Relaxed structures from a DFT study of Cd on Ga's site in Ga2O3 (C2/m)

They can include metastable forms and reference structures, such as a clean host or a free molecule. Learned potentials proposed many of the starting structures, and made any amorphous part.

A periodic cell (CdGa67O102, charge -1), relaxed in HSE06:
170
Lattice="-3.3507 -4.5598 -11.2842 -1.3888 -12.1593 5.641 -10.8679 6.0797 -5.6454" pbc="T T T"
Ga -13.514 1.516 -15.265
O -13.055 -4.567 -13.502
O -13.069 -1.522 -13.495
O -13.053 1.522 -13.491
Ga -10.184 -3.051 -12.952
Ga -10.183 -0.012 -12.952
O -9.184 -4.564 -12.673
O -9.202 -1.534 -12.655
Ga -13.402 -6.087 -12.343
Ga -13.412 -3.046 -12.343
Ga -13.408 0.001 -12.334
O -11.513 -6.089 -11.664
O -5.381 -4.558 -11.651
O -11.531 -3.038 -11.662
O -11.527 -0.009 -11.652
O -13.561 -7.604 -10.939
O -7.432 -6.075 -10.941
O -13.575 -4.558 -10.941
O -7.442 -3.05 -10.914
O -13.582 -1.52 -10.931
Ga -11.695 -10.658 -10.257
Ga -11.695 -4.546 -10.263
Ga -11.671 -7.602 -10.239
Ga -5.549 -6.078 -10.226
Ga -5.531 -3.033 -10.246
Ga -11.694 -1.514 -10.247
Ga -11.695 1.522 -10.237
O -9.796 -4.534 -9.967
O -9.753 -7.6 -9.859
O -3.632 -6.082 -9.918
O -9.785 -1.516 -9.918
O -9.793 1.509 -9.907
Ga -8.783 -6.038 -9.652
Ga -8.783 -9.162 -9.648
Ga -8.792 -3.034 -9.619
Ga -8.788 0 -9.629
O -12.041 -12.174 -9.084
O -12.066 -9.146 -9.123
O -5.882 -7.598 -9.064
O -12.066 -6.056 -9.126
O -5.839 -4.542 -9.097
O -12.041 -3.029 -9.091
O -5.876 -1.52 -9.081
O -12.044 0.003 -9.086
O -12.022 3.049 -9.078
O -8.185 -9.374 -7.963
O -8.185 -5.828 -7.968
O -8.331 0.016 -7.853
O -8.34 -12.217 -7.839
O -8.338 -2.983 -7.85
Ga -5.434 -13.682 -7.304
Ga -5.447 -10.648 -7.309
Ga -11.651 -9.152 -7.337
Ga -5.414 -7.6 -7.281
Ga -11.651 -6.049 -7.339
Ga -5.447 -4.555 -7.311
Ga -11.573 -3.03 -7.316
Ga -5.436 -1.516 -7.306
Ga -11.578 0.007 -7.314
Ga -11.57 3.042 -7.304
O -10.799 -7.6 -7.075
O -4.441 -12.166 -7.024
O -10.603 -10.641 -7.034
O -4.44 -9.137 -7.031
O -4.437 -6.064 -7.029
O -10.602 -4.559 -7.041
O -4.446 -3.034 -7.019
O -10.59 -1.508 -7.025
O -10.586 1.521 -7.019
O -10.579 4.558 -7.02
Cd -8.678 -7.6 -6.793
Ga -8.674 -13.703 -6.672
Ga -8.666 -10.678 -6.683
Ga -8.665 -4.522 -6.69
Ga -2.552 -3.042 -6.677
Ga -8.674 -1.495 -6.688
Ga -8.672 1.526 -6.692
O -6.766 -13.698 -6.001
O -6.746 -10.692 -5.987
O -12.942 -9.147 -5.988
O -12.939 -6.05 -5.987
O -6.748 -4.511 -5.994
O -6.772 -1.498 -6.008
O -6.776 1.521 -6.004
O -6.616 -7.602 -5.885
O -8.831 -12.202 -5.276
O -2.714 -4.564 -5.277
O -8.828 -3 -5.289
O -2.699 -1.515 -5.274
O -8.834 0.009 -5.286
O -8.833 3.032 -5.284
O -8.8 -9.3 -5.209
O -8.8 -5.901 -5.213
Ga -6.922 -12.159 -4.595
Ga -6.936 -9.124 -4.589
Ga -13.052 -7.599 -4.604
Ga -6.94 -6.078 -4.591
Ga -6.929 -3.039 -4.606
Ga -6.938 -0.001 -4.603
Ga -6.948 3.033 -4.599
O -5.005 -15.196 -4.273
O -5.003 -12.174 -4.26
O -11.131 -7.6 -4.287
O -11.176 -4.551 -4.268
O -5.017 -3.023 -4.263
O -11.153 -1.526 -4.285
O -5.028 0.005 -4.264
O -11.156 1.52 -4.28
O -5.016 -9.136 -4.232
O -5.023 -6.068 -4.234
Ga -4.011 -13.685 -3.973
Ga -4.028 -10.649 -3.971
Ga -10.164 -9.141 -3.988
Ga -4.053 -7.6 -3.981
Ga -10.161 -6.062 -3.989
Ga -4.045 -4.55 -3.973
Ga -10.166 -3.044 -3.994
Ga -4.032 -1.509 -3.975
Ga -10.177 -0.004 -3.987
Ga -10.17 3.037 -3.985
O -7.238 -10.66 -3.418
O -7.312 -7.601 -3.418
O -7.241 -4.536 -3.426
O -7.276 -1.519 -3.446
O -7.29 1.512 -3.442
O -3.566 -13.681 -2.193
O -3.576 -10.644 -2.192
O -9.729 -9.122 -2.205
O -3.584 -7.599 -2.202
O -9.722 -6.077 -2.206
O -3.572 -4.55 -2.204
O -9.709 -3.044 -2.22
O -3.571 -1.519 -2.206
O -3.584 1.508 -2.198
Ga -6.827 -7.596 -1.659
Ga -6.81 -4.554 -1.658
Ga -6.823 -1.523 -1.674
Ga -6.813 -10.639 -1.649
O -5.831 -12.163 -1.355
O -5.836 -9.113 -1.356
O -5.83 -6.079 -1.372
O -11.962 -4.561 -1.38
O -5.829 -3.032 -1.349
Ga -10.059 -7.6 -1.061
Ga -3.92 -6.077 -1.05
Ga -10.049 -4.558 -1.055
Ga -3.934 -12.159 -1.03
Ga -3.928 -9.114 -1.042
Ga -3.915 -3.037 -1.044
Ga -3.919 -0.007 -1.043
O -2.043 -9.11 -0.364
O -8.176 -7.609 -0.37
O -2.041 -6.078 -0.368
O -8.159 -4.556 -0.373
O -2.033 -3.036 -0.352
O -10.225 -6.092 0.347
O -4.084 -4.558 0.345
O -4.102 -10.624 0.374
O -4.093 -7.595 0.372
Ga -2.198 -7.606 1.039
Ga -2.212 -10.637 1.053
Ga -2.206 -4.56 1.059
O -6.445 -6.107 1.327
O -6.431 -9.121 1.376
Ga -5.437 -10.632 1.672
Ga -5.436 -7.603 1.673
O -2.539 -12.165 2.207
O -2.548 -9.119 2.207
O -2.496 -6.096 2.19
Ga -2.082 -12.159 3.979

A periodic cell (CdGa67O102, charge +1, net moment 2 μB), relaxed in HSE06:
170
Lattice="-3.3507 -4.5598 -11.2842 -1.3888 -12.1593 5.641 -10.8679 6.0797 -5.6454" pbc="T T T"
Ga -13.517 1.516 -15.265
O -13.054 -4.563 -13.495
O -13.07 -1.52 -13.495
O -13.048 1.524 -13.494
Ga -10.169 -0.01 -12.951
Ga -10.174 -3.046 -12.947
O -9.184 -4.565 -12.656
O -9.184 -1.528 -12.654
Ga -13.408 -6.079 -12.337
Ga -13.397 -3.043 -12.341
Ga -13.39 0.003 -12.338
O -11.517 -3.041 -11.652
O -11.51 -0.002 -11.653
O -11.511 -6.088 -11.648
O -5.386 -4.565 -11.646
O -7.432 -6.084 -10.951
O -13.576 -7.604 -10.931
O -13.573 -4.559 -10.937
O -7.442 -3.052 -10.92
O -13.567 -1.519 -10.932
Ga -11.694 -10.655 -10.258
Ga -5.545 -6.082 -10.251
Ga -11.694 -4.546 -10.258
Ga -11.7 -7.6 -10.246
Ga -5.552 -3.048 -10.238
Ga -11.684 -1.517 -10.241
Ga -11.687 1.516 -10.238
O -3.641 -6.082 -9.911
O -9.782 -4.546 -9.924
O -9.775 -1.521 -9.91
O -9.776 1.511 -9.921
O -9.766 -7.602 -9.843
Ga -8.796 -9.144 -9.716
Ga -8.797 -6.059 -9.716
Ga -8.781 -3.033 -9.619
Ga -8.792 -0.005 -9.612
O -12.023 -12.164 -9.083
O -12.05 -9.137 -9.114
O -5.904 -7.6 -9.091
O -12.053 -6.064 -9.114
O -5.909 -4.571 -9.078
O -12.03 -3.037 -9.084
O -5.895 -1.534 -9.075
O -12.028 0.001 -9.082
O -12.002 3.046 -9.088
O -8.184 -9.287 -7.945
O -8.192 -5.915 -7.944
O -8.329 -12.185 -7.842
O -8.331 -3.015 -7.841
O -8.321 0.014 -7.845
Ga -5.44 -13.68 -7.305
Ga -5.44 -10.646 -7.304
Ga -11.637 -9.161 -7.339
Ga -5.375 -7.599 -7.343
Ga -11.638 -6.039 -7.339
Ga -5.44 -4.557 -7.304
Ga -11.568 -3.03 -7.311
Ga -5.441 -1.523 -7.301
Ga -11.568 0.004 -7.308
Ga -11.559 3.041 -7.31
O -10.705 -7.6 -7.115
O -4.45 -12.162 -7.022
O -10.572 -10.633 -7.037
O -4.439 -9.132 -7.024
O -4.435 -6.067 -7.022
O -10.578 -4.565 -7.037
O -4.45 -3.041 -7.016
O -10.579 -1.514 -7.015
O -10.576 1.521 -7.018
O -10.573 4.562 -7.028
Ga -8.664 -13.713 -6.685
Cd -8.692 -7.599 -6.677
Ga -2.546 -3.04 -6.687
Ga -8.669 -1.487 -6.683
Ga -8.667 1.528 -6.681
Ga -8.679 -10.731 -6.626
Ga -8.685 -4.47 -6.628
O -6.777 -13.689 -6.001
O -6.77 -10.661 -5.995
O -12.917 -9.129 -6.004
O -6.681 -7.598 -5.981
O -12.919 -6.069 -6.003
O -6.772 -4.539 -5.998
O -6.779 -1.513 -6.002
O -6.778 1.523 -5.998
O -8.832 -12.191 -5.266
O -2.699 -4.561 -5.285
O -8.838 -3.007 -5.268
O -2.696 -1.52 -5.283
O -8.831 0.008 -5.279
O -8.828 3.041 -5.282
O -8.811 -9.25 -5.233
O -8.814 -5.946 -5.232
Ga -6.925 -12.183 -4.584
Ga -6.919 -9.158 -4.558
Ga -13.062 -7.597 -4.605
Ga -6.923 -6.044 -4.562
Ga -6.927 -3.017 -4.593
Ga -6.941 0.008 -4.592
Ga -6.942 3.036 -4.594
O -5.032 -15.208 -4.265
O -5.02 -12.169 -4.267
O -5.019 -9.128 -4.267
O -11.123 -7.595 -4.324
O -5.023 -6.081 -4.27
O -11.17 -4.541 -4.279
O -5.022 -3.034 -4.268
O -11.172 -1.506 -4.269
O -5.03 0.001 -4.269
O -11.162 1.523 -4.27
Ga -4.04 -13.691 -3.977
Ga -4.03 -10.651 -3.979
Ga -10.188 -9.134 -3.963
Ga -4.032 -7.603 -3.986
Ga -10.191 -6.055 -3.962
Ga -4.036 -4.557 -3.991
Ga -10.187 -3.023 -3.972
Ga -4.036 -1.514 -3.99
Ga -10.172 0.006 -3.981
Ga -10.166 3.04 -3.987
O -7.287 -7.6 -3.454
O -7.265 -10.666 -3.42
O -7.264 -4.532 -3.427
O -7.28 -1.512 -3.438
O -7.285 1.521 -3.434
O -3.573 -13.683 -2.204
O -3.579 -10.646 -2.203
O -9.713 -9.115 -2.202
O -3.583 -7.604 -2.21
O -9.711 -6.073 -2.203
O -3.577 -4.563 -2.22
O -9.712 -3.038 -2.207
O -3.571 -1.521 -2.22
O -3.575 1.508 -2.209
Ga -6.829 -7.598 -1.669
Ga -6.82 -4.55 -1.655
Ga -6.827 -1.519 -1.668
Ga -6.82 -10.645 -1.643
O -5.837 -12.167 -1.366
O -5.839 -9.116 -1.382
O -5.838 -6.078 -1.383
O -11.968 -4.559 -1.38
O -5.833 -3.033 -1.343
Ga -3.927 -9.122 -1.05
Ga -3.922 -6.086 -1.066
Ga -3.91 -3.041 -1.079
Ga -3.919 -0.007 -1.062
Ga -3.935 -12.164 -1.044
Ga -10.057 -7.596 -1.046
Ga -10.059 -4.554 -1.047
O -2.04 -9.116 -0.366
O -8.168 -7.599 -0.371
O -2.041 -6.077 -0.364
O -8.16 -4.552 -0.361
O -2.034 -3.041 -0.37
O -4.085 -4.558 0.33
O -4.095 -10.635 0.361
O -4.094 -7.596 0.359
O -10.224 -6.085 0.351
Ga -2.215 -10.63 1.049
Ga -2.212 -7.598 1.042
Ga -2.197 -4.561 1.032
O -6.421 -9.123 1.371
O -6.43 -6.097 1.357
Ga -5.433 -10.64 1.659
Ga -5.428 -7.611 1.663
O -2.525 -12.162 2.2
O -2.554 -9.113 2.205
O -2.566 -6.07 2.206
Ga -2.085 -12.158 3.979

A periodic cell (CdGa67O102, net moment 1 μB), relaxed in HSE06:
170
Lattice="-3.3507 -4.5598 -11.2842 -1.3888 -12.1593 5.641 -10.8679 6.0797 -5.6454" pbc="T T T"
Ga -13.518 1.516 -15.268
O -13.049 -4.565 -13.501
O -13.066 -1.52 -13.497
O -13.05 1.523 -13.495
Ga -10.176 -3.049 -12.951
Ga -10.177 -0.011 -12.952
O -9.181 -4.565 -12.673
O -9.189 -1.529 -12.657
Ga -13.398 -6.084 -12.346
Ga -13.4 -3.044 -12.344
Ga -13.4 0.003 -12.338
O -11.51 -6.09 -11.662
O -5.383 -4.559 -11.654
O -11.522 -3.036 -11.661
O -11.519 -0.004 -11.653
O -13.566 -7.605 -10.942
O -7.432 -6.078 -10.946
O -13.569 -4.559 -10.944
O -7.439 -3.046 -10.922
O -13.573 -1.519 -10.933
Ga -11.698 -10.657 -10.261
Ga -11.691 -4.545 -10.263
Ga -11.688 -7.596 -10.246
Ga -5.55 -6.078 -10.233
Ga -5.536 -3.039 -10.245
Ga -11.691 -1.515 -10.244
Ga -11.695 1.519 -10.237
O -9.79 -4.532 -9.959
O -9.765 -7.584 -9.858
O -3.636 -6.083 -9.919
O -9.783 -1.516 -9.918
O -9.788 1.508 -9.913
Ga -8.811 -9.13 -9.713
Ga -8.777 -6.032 -9.659
Ga -8.788 -3.03 -9.629
Ga -8.796 -0.004 -9.613
O -12.029 -12.168 -9.084
O -12.062 -9.143 -9.127
O -5.89 -7.599 -9.068
O -12.065 -6.057 -9.124
O -5.857 -4.549 -9.096
O -12.038 -3.032 -9.089
O -5.878 -1.524 -9.081
O -12.038 0.002 -9.081
O -12.014 3.048 -9.081
O -8.204 -5.873 -7.954
O -8.195 -9.295 -7.947
O -8.33 -2.987 -7.858
O -8.341 -12.177 -7.833
O -8.326 0.016 -7.846
Ga -5.433 -10.648 -7.3
Ga -11.662 -9.159 -7.342
Ga -5.397 -7.599 -7.296
Ga -11.641 -6.05 -7.343
Ga -5.444 -4.557 -7.313
Ga -11.572 -3.033 -7.314
Ga -5.437 -1.519 -7.305
Ga -11.575 0.005 -7.308
Ga -11.566 3.041 -7.306
O -10.768 -7.614 -7.102
O -4.44 -12.166 -7.027
O -10.59 -10.633 -7.038
O -4.433 -9.136 -7.029
O -4.434 -6.064 -7.026
O -10.593 -4.563 -7.042
O -4.449 -3.038 -7.018
O -10.587 -1.512 -7.019
O -10.582 1.52 -7.016
O -10.576 4.559 -7.027
Ga -8.666 -13.708 -6.68
Cd -8.695 -7.587 -6.712
Ga -8.661 -4.508 -6.709
Ga -2.553 -3.043 -6.682
Ga -8.672 -1.496 -6.686
Ga -8.669 1.527 -6.684
Ga -8.693 -10.719 -6.608
O -6.771 -13.687 -6.005
O -6.763 -10.674 -5.999
O -12.937 -9.143 -5.993
O -12.928 -6.061 -5.996
O -6.758 -4.529 -6
O -6.775 -1.507 -6.007
O -6.775 1.522 -6.003
O -6.633 -7.614 -5.914
O -8.834 -12.201 -5.262
O -2.708 -4.564 -5.28
O -8.833 -3.015 -5.292
O -2.7 -1.517 -5.279
O -8.831 0.006 -5.283
O -8.83 3.035 -5.283
O -8.808 -9.29 -5.219
O -8.808 -5.95 -5.235
Ga -6.914 -12.169 -4.586
Ga -6.915 -9.132 -4.58
Ga -13.059 -7.599 -4.606
Ga -6.916 -6.077 -4.59
Ga -6.932 -3.037 -4.609
Ga -6.938 -0.001 -4.599
Ga -6.944 3.034 -4.597
O -5.012 -15.199 -4.277
O -5.004 -12.17 -4.269
O -11.127 -7.602 -4.307
O -11.17 -4.549 -4.277
O -5.022 -3.032 -4.265
O -11.167 -1.514 -4.273
O -5.029 0.004 -4.269
O -11.16 1.518 -4.272
O -5.006 -9.136 -4.243
O -5.015 -6.075 -4.243
Ga -4.019 -13.688 -3.977
Ga -4.017 -10.652 -3.973
Ga -10.177 -9.141 -3.974
Ga -4.036 -7.604 -3.981
Ga -10.177 -6.063 -3.977
Ga -4.038 -4.553 -3.978
Ga -10.173 -3.034 -3.994
Ga -4.037 -1.513 -3.985
Ga -10.171 0 -3.985
Ga -10.169 3.038 -3.985
O -7.243 -10.66 -3.424
O -7.3 -7.603 -3.431
O -7.259 -4.549 -3.439
O -7.277 -1.523 -3.446
O -7.285 1.516 -3.44
O -3.567 -13.684 -2.2
O -3.572 -10.646 -2.195
O -9.721 -9.12 -2.202
O -3.58 -7.601 -2.202
O -9.716 -6.077 -2.208
O -3.572 -4.555 -2.206
O -9.708 -3.043 -2.221
O -3.57 -1.519 -2.215
O -3.578 1.513 -2.207
Ga -6.826 -7.598 -1.663
Ga -6.819 -4.556 -1.67
Ga -6.821 -1.524 -1.674
Ga -6.814 -10.641 -1.65
O -5.832 -12.165 -1.363
O -5.835 -9.115 -1.364
O -5.835 -6.078 -1.37
O -11.962 -4.561 -1.384
O -5.832 -3.039 -1.352
Ga -10.059 -7.599 -1.053
Ga -3.921 -6.081 -1.058
Ga -10.052 -4.556 -1.056
Ga -3.913 -3.033 -1.061
Ga -3.917 -0.006 -1.053
Ga -3.932 -12.163 -1.038
Ga -3.926 -9.12 -1.046
O -2.042 -9.111 -0.363
O -8.17 -7.603 -0.368
O -2.043 -6.075 -0.358
O -8.157 -4.557 -0.373
O -2.034 -3.039 -0.357
O -10.226 -6.092 0.345
O -4.086 -4.554 0.343
O -4.098 -10.629 0.367
O -4.095 -7.592 0.369
Ga -2.211 -10.634 1.048
Ga -2.209 -7.598 1.044
Ga -2.2 -4.555 1.051
O -6.423 -9.118 1.378
O -6.436 -6.093 1.357
Ga -5.435 -10.635 1.663
Ga -5.432 -7.603 1.671
O -2.53 -12.163 2.201
O -2.553 -9.115 2.206
O -2.558 -6.074 2.21
Ga -2.083 -12.159 3.977
Ga -2.083 -9.122 3.977

A periodic cell (CdGa67O102, net moment 1 μB), relaxed in HSE06:
170
Lattice="-3.3507 -4.5598 -11.2842 -1.3888 -12.1593 5.641 -10.8679 6.0797 -5.6454" pbc="T T T"
Ga -13.518 1.515 -15.267
O -13.049 -4.566 -13.501
O -13.066 -1.521 -13.496
O -13.051 1.523 -13.494
Ga -10.176 -3.049 -12.951
Ga -10.177 -0.011 -12.951
O -9.181 -4.565 -12.672
O -9.19 -1.53 -12.656
Ga -13.398 -6.084 -12.345
Ga -13.4 -3.045 -12.343
Ga -13.4 0.002 -12.337
O -11.511 -6.09 -11.661
O -5.383 -4.559 -11.653
O -11.522 -3.037 -11.66
O -11.519 -0.004 -11.653
O -13.567 -7.605 -10.941
O -7.433 -6.079 -10.945
O -13.569 -4.559 -10.943
O -7.439 -3.047 -10.921
O -13.573 -1.519 -10.932
Ga -11.699 -10.657 -10.261
Ga -11.691 -4.545 -10.262
Ga -11.689 -7.597 -10.245
Ga -5.55 -6.079 -10.232
Ga -5.536 -3.039 -10.244
Ga -11.692 -1.515 -10.243
Ga -11.695 1.519 -10.236
O -9.79 -4.533 -9.958
O -9.765 -7.585 -9.857
O -3.637 -6.084 -9.918
O -9.784 -1.516 -9.917
O -9.788 1.508 -9.913
Ga -8.811 -9.131 -9.714
Ga -8.778 -6.033 -9.658
Ga -8.788 -3.03 -9.628
Ga -8.796 -0.004 -9.612
O -12.03 -12.168 -9.084
O -12.063 -9.144 -9.126
O -5.89 -7.6 -9.068
O -12.065 -6.058 -9.123
O -5.857 -4.549 -9.095
O -12.039 -3.032 -9.088
O -5.878 -1.524 -9.08
O -12.038 0.002 -9.081
O -12.015 3.047 -9.081
O -8.205 -5.874 -7.952
O -8.194 -9.295 -7.947
O -8.33 -2.987 -7.857
O -8.341 -12.178 -7.833
O -8.326 0.016 -7.845
Ga -5.433 -10.649 -7.299
Ga -11.662 -9.159 -7.342
Ga -5.397 -7.599 -7.295
Ga -11.642 -6.051 -7.342
Ga -5.444 -4.558 -7.313
Ga -11.572 -3.033 -7.314
Ga -5.438 -1.52 -7.304
Ga -11.576 0.005 -7.307
Ga -11.566 3.041 -7.305
O -10.769 -7.614 -7.101
O -4.441 -12.166 -7.026
O -10.59 -10.633 -7.038
O -4.433 -9.136 -7.029
O -4.434 -6.064 -7.025
O -10.593 -4.563 -7.041
O -4.449 -3.038 -7.017
O -10.588 -1.512 -7.018
O -10.583 1.52 -7.016
O -10.576 4.559 -7.026
Ga -8.666 -13.708 -6.679
Cd -8.696 -7.588 -6.711
Ga -8.662 -4.509 -6.707
Ga -2.553 -3.043 -6.681
Ga -8.673 -1.496 -6.686
Ga -8.669 1.527 -6.683
Ga -8.693 -10.72 -6.607
O -6.771 -13.687 -6.004
O -6.763 -10.674 -5.998
O -12.938 -9.143 -5.992
O -12.928 -6.061 -5.995
O -6.758 -4.529 -5.999
O -6.775 -1.507 -6.006
O -6.775 1.522 -6.002
O -6.633 -7.614 -5.913
O -8.834 -12.201 -5.262
O -2.709 -4.564 -5.28
O -8.834 -3.015 -5.291
O -2.7 -1.517 -5.279
O -8.832 0.006 -5.282
O -8.831 3.035 -5.282
O -8.808 -9.29 -5.219
O -8.808 -5.95 -5.234
Ga -6.915 -12.169 -4.585
Ga -6.915 -9.132 -4.58
Ga -13.059 -7.599 -4.605
Ga -6.916 -6.077 -4.589
Ga -6.932 -3.037 -4.608
Ga -6.939 -0.001 -4.598
Ga -6.944 3.033 -4.596
O -5.013 -15.199 -4.276
O -5.004 -12.171 -4.268
O -11.128 -7.602 -4.306
O -11.17 -4.549 -4.276
O -5.022 -3.032 -4.264
O -11.167 -1.514 -4.272
O -5.029 0.004 -4.269
O -11.16 1.518 -4.272
O -5.007 -9.136 -4.242
O -5.015 -6.076 -4.242
Ga -4.02 -13.688 -3.976
Ga -4.017 -10.652 -3.973
Ga -10.177 -9.141 -3.973
Ga -4.036 -7.604 -3.98
Ga -10.178 -6.063 -3.977
Ga -4.038 -4.553 -3.978
Ga -10.174 -3.035 -3.993
Ga -4.037 -1.513 -3.984
Ga -10.171 -0.001 -3.984
Ga -10.17 3.037 -3.985
O -7.243 -10.659 -3.424
O -7.301 -7.603 -3.431
O -7.259 -4.549 -3.438
O -7.278 -1.523 -3.445
O -7.285 1.515 -3.44
O -3.568 -13.684 -2.199
O -3.573 -10.647 -2.194
O -9.722 -9.12 -2.202
O -3.58 -7.601 -2.201
O -9.716 -6.078 -2.207
O -3.572 -4.555 -2.206
O -9.709 -3.043 -2.22
O -3.571 -1.519 -2.214
O -3.578 1.512 -2.206
Ga -6.826 -7.598 -1.663
Ga -6.82 -4.556 -1.669
Ga -6.821 -1.524 -1.673
Ga -6.815 -10.641 -1.649
O -5.833 -12.165 -1.363
O -5.836 -9.115 -1.364
O -5.835 -6.078 -1.37
O -11.963 -4.561 -1.384
O -5.832 -3.039 -1.351
Ga -10.059 -7.599 -1.053
Ga -3.921 -6.082 -1.058
Ga -10.053 -4.557 -1.056
Ga -3.913 -3.034 -1.06
Ga -3.918 -0.007 -1.052
Ga -3.933 -12.163 -1.037
Ga -3.926 -9.12 -1.045
O -2.042 -9.111 -0.362
O -8.17 -7.603 -0.368
O -2.043 -6.075 -0.357
O -8.158 -4.557 -0.372
O -2.035 -3.039 -0.357
O -10.226 -6.092 0.345
O -4.086 -4.554 0.343
O -4.098 -10.629 0.368
O -4.095 -7.592 0.37
Ga -2.212 -10.634 1.048
Ga -2.21 -7.599 1.044
Ga -2.2 -4.555 1.052
O -6.424 -9.118 1.378
O -6.436 -6.093 1.358
Ga -5.435 -10.636 1.664
Ga -5.432 -7.603 1.672
O -2.531 -12.163 2.202
O -2.553 -9.115 2.207
O -2.559 -6.075 2.21
Ga -2.083 -12.16 3.977
Ga -2.083 -9.122 3.978
